Simulation summary

[GGA-PBEsol] Li2TaNbO6 (space group C2), -2% uniaxial strain along [010]: length of lattice vector a = 5.078 Å, lattice parameter b = 9.403 Å, c-axis length = 5.051 Å, volumetric mass density = 5.434 g/cm^3, mean NN distance = 1.983 Å, shortest Nb–neighbor distance in the first coordination shell = 1.957 Å
[GGA-PBE] CoAg2Cu (space group R3m), -3% uniaxial strain along [0001]: mean transverse normal strain = 0.804 %